Task: estimate the r2SCAN meta-GGA result for Mg16Hf7TaO32 (C2/m) (remark: the magnetic order is undecided).
Answer: magnetization M 0.02 μB/atom

Q: What does r2SCAN meta-GGA give for Na2CdSnS4 (I-4)?
A: The magnetization M is 0.00 μB/atom.